DFT results

HSE06 gives oxygen vacancy near the a-SiO2/a-InGaZnO4 interface (model 2) (0.4 Å from interface 1 on the amorphous SiO2 side) (remark: one site in one model; a metastable level; includes a wider rearrangement of the stack; this method missed its lab check) a thermodynamic charge-state transition energy (+2/+1) measured from the valence band top of amorphous InGaZnO4 of 1.72 eV and a thermodynamic charge-state transition energy (+1/0) measured from the valence band top of amorphous InGaZnO4 of 1.39 eV.